crystal & space group & system & functional & remark & result \\
\hline
Ga vacancy point defect near the junction of GaN(0001) and Al$_{0.5}$Ga$_{0.5}$N lattice-coherent with it in the plane & - & 1.0 Å into the Al0.5Ga0.5N from interface 2, the N face, (000-1), of GaN against Al0.5Ga0.5N, at a site bonded to 4 N, Fermi level at the VBM of GaN, against α-Ga & HSE & one site in one model; a broken-symmetry spin state; a hybrid's energy for a metal is a doubtful reference; not checked against measurements & E$_{form}$(q = +1) 7.25 eV \\
SiO2 on Si(001) & - & Si atom (bonded to 3 O at 1.62 to 1.65 Å and 1 C at 1.83 Å; bonded to the added C; 3.2 Å into the amorphous SiO2 from the interface) at a Si dangling bond (backed by three O) with added CH3 (charge 0; 2.8 Å into the amorphous SiO2 from the interface) in a stack & HSE & one small model of the interface & ground-state Si partial charge from intrinsic atomic orbitals 1.69 e \\
wurtzite GaN & - & $\mathrm{W_{i}}$ center, charge +1, spin 1/2, about Cs symmetry, nucleus: Ga with 4 N at 1.93 to 1.95 Å, 4.96 Å from the atom with the most spin, mean of 2 alike & r²SCAN on HSE06 geometries & the isotropic part lacks core polarization; in a test radical the isotropic part was over 25% off the all-electron value & ⁶⁹Ga isotropic hyperfine coupling 9.76 MHz; dipolar hyperfine coupling T(⁶⁹Ga) (A∥ = A$_{iso}$ + 2T) 0.85 MHz \\
gas-phase ion-pair formation e⁻ + AlMe(NMe2)2 → AlMe(NMe2)⁻ + NMe2⁺ (rearranged) + e⁻ & - & - & CCSD(T)//ωB97X-D3(BJ) & not checked against measurements & thermochemical threshold at 0 K 8.65 eV \\
CuAu-ordered GaAlAs$_2$ & P$\bar{4}$m2 & $\mathrm{Ni_{Al}}$ center, ordered phase of the alloy & r²SCAN with HSE06 band edges & this method missed its lab check on levels & zero-phonon line for electron capture in charge state 0 1.16 eV \\
180°-rotated stack of monolayer MgCl$_2$ on monolayer ZrS$_2$ with its registry midway between AbC AcB and AbC BaC & - & stacking order: bottom → top, anions: uppercase, in-plane lattices: strained to match & HSE06-D3(BJ) on r²SCAN+rVV10 geometries & not checked against measurements & electrostatic potential step Δφ across the slab (vacuum above minus below) 61.1 mV \\
regular In-O bond near the interface of Al$_2$O$_3$ on cation-terminated In$_{0.5}$Ga$_{0.5}$As(001) & - & 0.5 Å into the amorphous Al2O3 from interface 1, the upper cation-terminated (001) face of In0.5Ga0.5As against Al2O3, total charge 0, reaction: among the atoms of In-O + H2, a step that breaks As-In, As-In, Ga-O, In-O and H-H and forms In-O, In-O, Ga-H and O-H & HISS & one path at one site in one model; a more direct path may be much lower; not checked against measurements & relative energy of the transition state (zero: separated neutral site and H$_2$ gas molecule) 1.20 eV \\
NbN & P$\bar{6}$m2 & Mn diffusion via vacancies, substituting for Nb, as a complex with a vacant Nb site & PBEsol on r²SCAN geometries & not checked against measurements & impurity–vacancy binding energy (positive if attractive) 0.07 eV \\
rock salt MgO & - & $\mathrm{Ti_{Mg}}$-$\mathrm{F_{O}}$ complex, charge 0, spin 3/2, about Cs symmetry, nucleus: F with 3 Mg at 2.00 to 2.04 Å and 1 Ti at 2.28 Å, part of the defect, 2.28 Å from the atom with the most spin & PBEsol on HSE06 geometries & in a test radical the isotropic part was over 25% off the all-electron value & isotropic ¹⁹F hyperfine coupling constant 210 MHz; axial component b of the fluorine-19 hyperfine interaction (A∥ = a$_{iso}$ + 2b) -11.8 MHz \\
Ti adatom on Mg(0001) & - & - & GGA-PBEsol & the same calculation in r2SCAN+rVV10 missed its lab check on barriers & hopping barrier along the easiest diffusion direction 0.040 eV \\
low quartz (SiO$_2$) & - & $\mathrm{Li_{i}}$-$\mathrm{Mg_{Si}}$ complex, charge -1, atom: O with 1 Si at 1.57 Å, 1 Li at 1.86 Å and 1 Mg at 1.95 Å, 1.9 Å from the defect & r²SCAN ΔSCF & such values missed their lab check & O 1s core-level binding energy shift from the defect-free crystal -2.70 eV; initial-state contribution to the O 1s core-level shift relative to the perfect crystal -2.51 eV; ΔE$_B$(O 1s) due to final-state effects (vs. the pristine host) -0.19 eV \\
cubic GaAs & - & Tc on Ga's site, net spin 1 μB at charge +1 and 0 μB at charge 0 & HISS + one-dimensional multiphonon theory with HSE06 coupling & other routes probably dominate; such values missed their lab check badly, and real capture can be far faster & direct multiphonon hole capture cross-section at 300 K, charge state 0 4.6e-18 cm² \\